DFT results

According to optB88-vdW//r²SCAN+rVV10, tricarbonyl(trimethylenemethane)ruthenium adsorbed on a full inhibitor layer of aniline (bound by aniline → aniline*; 1.8 per nm²), less one molecule per cell, on bare platinum(111) (simulation cell cross-section 1.67 nm²) (remark: not checked against measurements) has a molecular E_ads, negative for exothermic adsorption of -3.41 eV. According to optB88-vdW//r²SCAN+rVV10, (cyclopentadienyl)tris(dimethylamido)hafnium adsorbed on a full inhibitor layer of methanethiol (bound by MeSH → CH3S* + ½ H2; 8.1 per nm²), less one molecule per cell, on bare tungsten(110) (simulation cell cross-section 1.48 nm²) (remark: not checked against measurements; the reference layer relaxed to a lower form) has a molecular E_ads, negative for exothermic adsorption of -0.87 eV. According to rev-vdW-DF2//r²SCAN+rVV10, MoCl5 adsorbed on a full inhibitor layer of HCOOH (bound by HCOOH + OH* → CHO2* + H2O; 4.1 per nm²), less one molecule per cell, on amorphous SiO2 with 4.1 OH per nm² (1.45 nm² cell) (remark: not checked against measurements; one patch of a glass that a learned potential made; the slab has a lower form) has a molecular E_ads, negative for exothermic adsorption of -0.80 eV. According to r²SCAN+rVV10, tetrakis(dimethylamido)hafnium adsorbed on a full inhibitor layer of ethanol (bound by EtOH + OH* → C2H5O* + H2O; 5.6 per nm²) on model native oxide of Cu: Cu₂O(100), bridging OH coverage 5.6 per nm² (simulation cell cross-section 1.43 nm²) (remark: not checked against measurements) has a molecular E_ads, negative for exothermic adsorption of -0.59 eV.